Computed values

TS2 structure on the Zr–O cleavage pathway of Zr(OH)3-OZr(OH)3 (a molecular model of ZrO2) reacting with H3PO4 in water, 1 further explicit water, etchant at 1 mol/L, a path on which the metal first binds the new group; at this point: H transfer by ωB97M-V/SMD//B3LYP-D4 -> Zr-O Wiberg bond order (bond to the leaving group) 0.48, central Zr atomic charge (IAO) 1.73 e, intrinsic atomic orbital (IAO) charge of the departing oxygen -0.83 e
fourth transition state for breaking the Zr-O bond of Zr(OH)3-OZr(OH)3 by H2SO4 in water, with Zr(OH)3-OZr(OH)3 as a cluster model of ZrO2, 3 further explicit waters, etchant at 1 mol/L, its parts already together, a path on which the metal first binds the new group; at this point: Zr-O breaks by ωB97M-V/SMD//B3LYP-D4 -> Zr-O Wiberg bond order (bond to the leaving group) 0.05, central Zr atomic charge (IAO) 1.81 e, intrinsic atomic orbital (IAO) charge of the departing oxygen -0.69 e
second intermediate of the Zr(OH)3–OZr(OH)3 cluster (modelling ZrO2) during aqueous cleavage of its Zr–O bond by HF2⁻ with NH4⁺, 3 further explicit waters, etchant at 1 mol/L, its parts already together, a path on which the metal first binds the new group; at this point: with the bond whole and a new group other than water on the metal by ωB97M-V/SMD//B3LYP-D4 -> Zr-O Wiberg bond order (bond to the leaving group) 0.88
third transition state in the aqueous cleavage of the Zr-O bond of Zr(OSiH3)2(OH)-OSiH3 (a cluster model of a silicate of Zr) by HF with H3O⁺, 3 further explicit waters, etchant at 1 mol/L, its parts already together, a path on which the metal first binds the new group; at this point: Zr-O breaks by ωB97M-V/SMD//B3LYP-D4 -> Zr-O Wiberg bond order (bond to the leaving group) 0.07, central Zr atomic charge (IAO) 1.79 e, intrinsic atomic orbital (IAO) charge of the departing oxygen -0.88 e